Computed values

Calculations on a C atom (in C6H18N3Sn; bonded to 3 H and N; one of 6 alike) of reacted Sn(NMe2)4 (split into C6H18N3Sn (on Ir) and C2H6N (on Ir)) on pristine iridium (111) substrate (0.98 nm⁻² coverage) with r²SCAN ΔSCF on r²SCAN+rVV10 geometries (remark: not checked against measurements; other products may be lower) yield a core-level C 1s binding-energy shift (relative to C bonded to 3 H and N in gaseous Sn(NMe2)4, after adding the adsorbate-free surface's work function) of -0.12 eV, an initial-state part of the C 1s shift (relative to C bonded to 3 H and N in gaseous Sn(NMe2)4, after adding the adsorbate-free surface's work function) of 2.09 eV and a final-state (screening) part of the C 1s shift (relative to C bonded to 3 H and N in gaseous Sn(NMe2)4, after adding the adsorbate-free surface's work function) of -2.21 eV.
Calculations on a C atom (in C5MoO5; bonded to O and Mo; one of 3 alike) of reacted Mo(CO)6 (split into C5MoO5 (on Mo and O) and CO (on Mo)) on Mo(110)-(2×1) with 0.5 ML of O in threefold hollow sites (0.89 nm⁻² coverage) with PBEsol ΔSCF on r²SCAN+rVV10 geometries (remark: not checked against measurements; other products may be lower) yield a core-level C 1s binding-energy shift (relative to C bonded to O and Mo in gaseous hexacarbonylmolybdenum, after adding the adsorbate-free surface's work function) of -2.23 eV.
Calculations on a C atom (in C2H6Al; bonded to 3 H and Al; one of 2 alike) of the adsorbed product of the step Si-H* + AlMe3 → Si-AlMe2* + CH4 on Si(100)-(2×1):H with H–Si–Si–H dimers (0.85 nm⁻² coverage) with HSE06 ΔSCF on r²SCAN+rVV10 geometries (remark: not checked against measurements; the product may have lower forms) yield a core-level C 1s binding-energy shift (relative to C bonded to 3 H and Al in gaseous AlMe3) of -0.93 eV.
With HSE06 ΔSCF on r²SCAN+rVV10 geometries, we obtain for a C atom (in C2H5; bonded to 3 H and C) of reacted ZnEt2 (split into C2H5Zn (on N and Si) and C2H5 (on Si)) on adsorbate-free β-Si3N4(0001) (0.67 nm⁻² coverage) (remark: not checked against measurements; the surface is metastable, as it has a lower form; other products may be lower) a core-level C 1s binding-energy shift (relative to C bonded to 3 H and C in gaseous ZnEt2) of -0.58 eV.
Calculations on a C atom (in C6H15O3Si; bonded to 3 H and C; one of 3 alike) of reacted Si(OEt)4 (split into C6H15O3Si (on W) and C2H5O (on W)) on bare W(110) (coverage 0.88 per nm²) with PBEsol ΔSCF on r²SCAN+rVV10 geometries (remark: not checked against measurements; other products may be lower) yield a core-level C 1s binding-energy shift (relative to C bonded to 3 H and C in gaseous Si(OEt)4, after adding the adsorbate-free surface's work function) of -0.65 eV.
With PBEsol ΔSCF on r²SCAN+rVV10 geometries, we obtain for a C atom (in C4H10AlO; bonded to 3 H and Al) of reacted AlMe2(OiPr) (split into C4H10AlO (on O) and CH3 (on Si)) on amorphous SiO2 bearing 4.1 OH groups per square nanometer (0.69 nm⁻² coverage) (remark: not checked against measurements; one small patch, and a learned potential made the glass; the surface is metastable, as it has a lower form; other products may be lower) a core-level C 1s binding-energy shift (relative to C bonded to 3 H and Al in gaseous AlMe2(OiPr)) of -0.03 eV.
Calculations on a C atom (bonded to 2 C and S) of intact adsorbed PhSH on amorphous HfO2 with 6.7 OH per nm² (coverage 0.84 per nm²) with r²SCAN ΔSCF on r²SCAN+rVV10 geometries (remark: not checked against measurements; one small patch, and a learned potential made the glass) yield a core-level C 1s binding-energy shift (relative to C bonded to 2 C and S in gaseous PhSH) of -0.66 eV, an initial-state part of the C 1s shift (relative to C bonded to 2 C and S in gaseous PhSH) of 0.48 eV and a final-state (screening) part of the C 1s shift (relative to C bonded to 2 C and S in gaseous PhSH) of -1.14 eV.
Calculations on a C atom (in C6H18N3Ti; bonded to 3 H and N; one of 6 alike) of the adsorbed product of the step Ti(NMe2)4 → Ti(NMe2)3* + NMe2* on Ru(0001), with a quarter layer of O in hcp hollows (2×2) (coverage 0.99 per nm²) with PBEsol ΔSCF on r²SCAN+rVV10 geometries (remark: not checked against measurements; the product may have lower forms; the hole is probably overscreened in this small cell; a charge-transfer final state, so the main line may lie higher) yield a core-level C 1s binding-energy shift (relative to C bonded to 3 H and N in gaseous Ti(NMe2)4, after adding the adsorbate-free surface's work function) of 0.41 eV.
Calculations on a C atom (in C5CrO5; bonded to O and Cr) of reacted Cr(CO)6 (split into C5CrO5 (on Cu) and CO (on Cu)) on bare Cu(111) (coverage 1.14 per nm²) with PBEsol ΔSCF on r²SCAN+rVV10 geometries (remark: not checked against measurements; other products may be lower; a charge-transfer final state, so the main line may lie higher) yield a core-level C 1s binding-energy shift (relative to C bonded to O and Cr in gaseous Cr(CO)6, after adding the adsorbate-free surface's work function) of -2.54 eV.
Calculations on the C_{O}–N_{O} pair in alpha-Al2O3 (charge -1, atom: C with 1 N at 1.85 Å and 4 Al at 1.90 to 2.08 Å, part of the defect) with PBEsol ΔSCF on r²SCAN geometries (remark: such values missed their lab check; less sure, as charge may have moved towards the hole) yield a core-level C 1s binding-energy shift (relative to C on Al's site at charge +1) of -9.91 eV.
Calculations on a C atom (bonded to 2 C and N) of intact adsorbed aniline on clean (100) surface of TiN (0.86 nm⁻² coverage) with RPBE ΔSCF on r²SCAN+rVV10 geometries (remark: not checked against measurements) yield a core-level C 1s binding-energy shift (relative to C bonded to N and 2 C in gaseous aniline, after adding the adsorbate-free surface's work function) of -2.53 eV.
With r²SCAN ΔSCF on r²SCAN+rVV10 geometries, we obtain for a C atom (in C4H12HfO4; bonded to 3 H and O; C-O 1.40 Å; one of 3 alike) of reacted Hf(OMe)4 (inserted into a surface Ge-Si bond) on Si0.5Ge0.5(100)-(2×1), with one H on each dimer atom (coverage 0.82 per nm²) (remark: not checked against measurements; one random arrangement of the alloy; other products may be lower) a core-level C 1s binding-energy shift (relative to C bonded to 3 H and O in gaseous Hf(OMe)4) of -0.78 eV, an initial-state part of the C 1s shift (relative to C bonded to 3 H and O in gaseous Hf(OMe)4) of 0.67 eV and a final-state (screening) part of the C 1s shift (relative to C bonded to 3 H and O in gaseous Hf(OMe)4) of -1.45 eV.
With RPBE ΔSCF on r²SCAN+rVV10 geometries, we obtain for a C atom (bonded to 2 Ru and 2 Al of the surface) of reacted CF (split into C (on Al and Ru) and F (on Al and Ru)) on clean (110) surface of RuAl (1.00 nm⁻² coverage) (remark: not checked against measurements; other products may be lower) a core-level C 1s binding-energy shift (relative to C bonded to 4 H in gaseous CH4, after adding the adsorbate-free surface's work function) of -2.92 eV.
With HSE06 ΔSCF, we obtain for a C atom (bonded to 4 Si at 1.74 to 1.84 Å; 2.2 Å from the defect's centre; 1.8 Å into the 4H-SiC from the interface at the Si face (0001) of 4H-SiC) at a C dangling bond (backed by three Si, a C adatom over a second-layer C) (charge 0; spin moment 1 μB; 0.4 Å into the amorphous SiO2 from the interface at the Si face (0001) of 4H-SiC) in a stack of SiO2 on the polar planes of SiC (4H polytype, model 2) (remark: atoms' shifts narrowly missed their lab check; one small model of the interface; the mean of any spin-split line) a core-level C 1s binding-energy shift (relative to the mean line inside the 4H-SiC without the defect) of -1.12 eV.
Calculations on a C atom (bonded to H and 2 C) of intact adsorbed hexafluoroacetylacetone (enol) on pristine (001) facet of C54-type TiSi2 (0.64 nm⁻² coverage) with RPBE ΔSCF on r²SCAN+rVV10 geometries (remark: not checked against measurements; the thin slab distorts; the surface is metastable, as it has a lower form) yield a core-level C 1s binding-energy shift (relative to C bonded to H and 2 C in gaseous Hhfac, after adding the adsorbate-free surface's work function) of -3.36 eV.
With RPBE ΔSCF on r²SCAN+rVV10 geometries, we obtain for a C atom (bonded to 2 H and 2 C; one of 2 alike) of intact adsorbed Ru(EtCp)2 on pristine rhodium (111) substrate (1.01 nm⁻² coverage) (remark: not checked against measurements; partly dissociated, with a bond stretched by over 18%) a core-level C 1s binding-energy shift (relative to C bonded to 2 H and 2 C in gaseous Ru(EtCp)2, after adding the adsorbate-free surface's work function) of -0.46 eV.
With r²SCAN ΔSCF on r²SCAN+rVV10 geometries, we obtain for a C atom (bonded to 3 H and C) of intact adsorbed acetic acid on clean (10-10) surface of GaN (1.01 nm⁻² coverage) (remark: not checked against measurements; at best metastable, as a reacted form is lower) a core-level C 1s binding-energy shift (relative to C bonded to 3 H and C in gaseous AcOH) of -2.66 eV, an initial-state part of the C 1s shift (relative to C bonded to 3 H and C in gaseous AcOH) of -0.93 eV and a final-state (screening) part of the C 1s shift (relative to C bonded to 3 H and C in gaseous AcOH) of -1.73 eV.
Calculations on a C atom (in CH3; bonded to 3 H, and to Si of the surface) of reacted AlMe2(OiPr) (split into C4H10AlO (on Ni and Si) and CH3 (on Si)) on bare NiSi(010), in the setting Pnma, whose b is the shortest axis (coverage 0.44 per nm²) with RPBE ΔSCF on r²SCAN+rVV10 geometries (remark: not checked against measurements; the thin slab distorts; the surface is metastable, as it has a lower form; other products may be lower) yield a core-level C 1s binding-energy shift (relative to C bonded to 3 H and Al in gaseous AlMe2(OiPr), after adding the adsorbate-free surface's work function) of -1.35 eV.
Calculations on a C atom (bonded to H and 2 C; one of 4 alike) of intact adsorbed MgCp2 on bare NiAl(110) (coverage 1.08 per nm²) with RPBE ΔSCF on r²SCAN+rVV10 geometries (remark: not checked against measurements; partly dissociated, with a bond stretched by over 18%) yield a core-level C 1s binding-energy shift (relative to C bonded to H, 2 C and Mg in gaseous MgCp2, after adding the adsorbate-free surface's work function) of -1.39 eV.
Calculations on an O_{i} center in 4H-SiC (4H polytype, charge 0, on the C site with 4 Si at 1.88 to 1.90 Å, atom: C with 1 O at 1.41 Å and 3 Si at 1.84 to 1.87 Å, 1.4 Å from the defect) with PBEsol ΔSCF on r²SCAN geometries (remark: such values missed their lab check) yield a core-level C 1s binding-energy shift (relative to the same site in the perfect crystal) of 0.94 eV and a core-level C 1s binding-energy shift (relative to the mean over C's sites in the perfect crystal) of 0.91 eV.